First-principles data

[rev-vdW-DF2] reaction Ru(chd)(CO)3* + O* → Ru(CO)3* + cyclo[CH(O)CH2CH2CHCHCH]* on Ru(10-15) precovered with 5.9 O per nm², 1.69 nm² cell, chd: 1,3-cyclohexadiene (remark: this method missed its lab check on clean surfaces' barriers; a ligand is bound by another atom than usual; the layer rearranges into a higher form than its reference, and a lower one may exist; an adsorbed state may be short-lived; the barrier may be far too high, as the path may not begin at the reactant's lowest pose; the search may have missed a lower arrangement of the layer; only an estimate, as no saddle converged): Ea relative to separately adsorbed reactants = 1.98 eV
[LAK with a full core hole on r2SCAN geometries] amorphous indium-gallium oxide (1:5 In:Ga), O atom (neighbours Ga at 1.89 Å (which has 5 O), Ga at 1.93 Å (5 O), In at 2.05 Å (5 O)), defect-free, quenched sample 3, rearranged to a lower form, 1 eV broadening, energy scale calibrated to ZnO's measured peak (remark: not checked against measurements; a learned potential made the glass): O K-edge XAS peak cross-section (1st of 3 peaks) = 1.08 Mb, absolute height of the 2nd of 3 peaks in the oxygen K-edge absorption spectrum = 0.91 Mb, oxygen K-edge X-ray absorption cross section at peak 3 of 3 = 0.63 Mb
[PW6B95-D3(BJ)//ωB97X-D3(BJ)] gas-phase oxidative addition Mo(CH2CHCH2)Cp(CO) + CH4 → MoH(CH2CHCH2)(CH3)Cp(CO) (remark: the same calculation in ωB97M-V missed its lab check on transition metals' reaction enthalpies; the path may end in a higher isomer of the product): molar reaction enthalpy ΔrH at T = 298 K = 3.5 kJ/mol
[HSE06] Si_C near the SiO2/4H-SiC polar-face interfaces (model 3), 0.5 Å into the 4H-SiC from interface 2, the C face, (000-1), of 4H-SiC against SiO2, at a site bonded to 4 Si (remark: one site in one model; includes a wider rearrangement of the stack; not converged with the cell's size; this method missed its lab check): effective electron correlation energy, U_eff, of the defect in charge state +1 = 0.93 eV
[LAK on r2SCAN geometries] cubic ZnS (F-43m) with Cl on 1.56% of the S sites (4.0×10²⁰ cm⁻³), periodic array of neutral dopants, at the undoped r2SCAN lattice, no spin-orbit coupling (remark: not checked against measurements): EF − EC (undoped host with the same number of electrons in jellium) = 0.680 eV
[binary-encounter-Bethe (BEB) theory on Hartree-Fock orbitals with an ωB97M-V threshold] gaseous TiH2Cl, name: chlorodihydridotitanium (remark: not checked against measurements): total electron-impact ionization cross section at 10 eV = 0.0742 Å², total electron-impact ionization cross section at 12 eV = 0.273 Å², total electron-impact ionization cross section at 15 eV = 1.36 Å², total electron-impact ionization cross section at 20 eV = 3.37 Å²
[PBEsol ΔSCF on r2SCAN+rVV10 geometries] (101) face of alpha-cristobalite SiO2 with 2.4 O-bound trimethylsilyl groups and 2.4 OH groups per square nanometre, Si atom (bonded to 2 Cl, and to O of the surface) of intact adsorbed SiCl2, coverage 0.61 per nm² (remark: its lab check passed, but had no case like this; one of several forms of this termination; at best metastable, as a reacted form is lower): Si 2p3/2 core ionization energy (relative to the vacuum level of the surface with no adsorbate, calibrated using one experimental peak) = 106.93 eV, ΔBE(Si 2p3/2) vs. the substrate peak = -0.65 eV
[RPBE//rev-vdW-DF2] reaction Cu(dmap)2* + H* → Cu(dmap)* + Hdmap* on Al-terminated θ-CuAl2(001) precovered with 16.4 H per nm², 1.83 nm² cell, Hdmap: 1-dimethylamino-2-propanol, dmap: 1-dimethylamino-2-propoxide (remark: the surface itself rearranges; a bond is so stretched that an adsorbate may be little more than its pieces; the layer rearranges into a higher form than its reference, and a lower one may exist; an adsorbed state may be short-lived; it may split as it lands; the barrier may be far too high, as the path may not begin at the reactant's lowest pose; may include a further rebuilding of the surface): Ea relative to separately adsorbed reactants = 3.22 eV
[r2SCAN+rVV10] amorphous TiSi2O6, one CO2 molecule, at one cell's lowest site, centred 2.92 Å from the nearest atom of the undisturbed glass, closest contact O to O 2.80 Å, at rest (remark: a learned potential made the glass; for the intact gas, which may also react with the glass): harmonic wavenumber ν̃ of the 7th highest guest mode in a rigid glass matrix = 80 cm⁻¹, harmonic wavenumber ν̃ of the 8th highest guest mode in a rigid glass matrix = 80 cm⁻¹, harmonic wavenumber ν̃ of the 9th highest guest mode in a rigid glass matrix = 60 cm⁻¹
[HSE06] monoclinic HfO2 (P21/c), Zr on Hf's site next to interstitial N, charge 0, spin 1/2, about C1 symmetry, nucleus: O with 3 Hf at 2.04 to 2.15 Å, 2.51 Å from the atom with the most spin (remark: this charge is never the stable one): p-projected spin magnetization within the atom's PAW sphere = 0.042 electrons
[CCSD(T)//ωB97X-D3(BJ)] gas-phase ion-pair formation e⁻ + SbMe2(NEt2) → SbMe(NEt2)⁺ + CH3⁻ + e⁻ (remark: not checked against measurements): thermochemical threshold at 0 K = 8.56 eV
[HSE06-D3(BJ)//r2SCAN+rVV10] β-Si3N4(0001) with NH2 at 6.0 × 10¹⁴ cm⁻² and NH at 6.0 × 10¹⁴ cm⁻², reaction Ta-N-H* + AlMe3 → Ta-N-AlMe2* + CH4 (next cycle's ligand exchange; following N-H* + TaCl5 → N-TaCl4* + HCl and then N-TaCl4* + NH3 → N-TaCl3(NH2)* + HCl and then N-TaCl3(NH2)* + NH3 → N-TaCl2(NH2)2* + HCl and then N-TaCl2(NH2)2* + NH3 → N-TaCl(NH2)3* + HCl and then N-TaCl(NH2)3* + NH3 → N-Ta(NH2)4* + HCl; the grafted Ta is bonded to one NH of the surface), 1.50 nm² cell (remark: not checked against measurements): E(pre-reaction complex) − E(surface) − E(gas-phase reactant) = -1.74 eV, net energy change from isolated reactants to isolated products = -2.31 eV, reaction energy from separated reactants to separated products at the most favorable site found = -2.38 eV, energy of reaction with all products still adsorbed, relative to the isolated reactants = -2.42 eV, ΔE for desorption of the volatile product = 0.11 eV
[rev-vdW-DF2 on r2SCAN+rVV10 geometries] amorphous Si-O-C network in which 9% of the atoms are C and none are H (model stoichiometry Si42C10O64), reaction Si-O + HBr → Si-Br + H-O of one molecule with one Si-O bond, at one 1.66 Å bond picked as typical, with the attacked Si bonded to 3 O and 1 C, and the leaving O to 2 Si at an angle of 129° to the bond (remark: not checked against measurements; the glass is a bond-switching model): E(pre-reaction complex) − E(empty glass) − E(free molecule) = -0.37 eV
[PBEsol on r2SCAN geometries] WC (P-6m2, No. 187), K diffusing by the vacancy mechanism, on W's site, paired with a vacancy of W (remark: the same calculation in r2SCAN missed its lab check; may not be converged with the cell's size): activation energy of diffusion at a fixed vacancy concentration = 2.03 eV
[r2SCAN with HSE06 band edges] YAl3N4 (Cm, No. 8), substitutional Rh on the Al site, an ordered alloy, on the 2a site with 4 N neighbours at a mean 1.95 Å, in the growth that favours it most, with chemical potentials relative to the elements of -0.1 eV for Rh and -2.23 eV for Al (remark: the host itself is unstable; the chemical potentials are unsure; not checked against measurements): ΔEf(q = +2) with the Fermi energy at the VBM = 1.02 eV, ΔEf(q = +1) with the Fermi energy at the VBM = 1.78 eV, ΔEf(q = 0) with the Fermi energy at the VBM = 3.28 eV, ΔEf(q = -1) with the Fermi energy at the VBM = 5.61 eV, ΔEf(q = -2) with the Fermi energy at the VBM = 8.72 eV, ΔEf(q = -3) with the Fermi energy at the VBM = 12.45 eV
[LAK with a full core hole on r2SCAN geometries] amorphous indium-zinc oxide (1:2 In:Zn), O atom (neighbours In at 2.06 Å (which has 5 O), In at 2.08 Å (4 O), In at 2.09 Å (5 O)), defect-free, quenched sample 2, 1 eV broadening, energy scale calibrated to ZnO's measured peak (remark: not checked against measurements; a learned potential made the glass): O K-edge XAS peak cross-section (1st of 3 peaks) = 1.01 Mb, absolute height of the 2nd of 3 peaks in the oxygen K-edge absorption spectrum = 0.82 Mb, oxygen K-edge X-ray absorption cross section at peak 3 of 3 = 0.35 Mb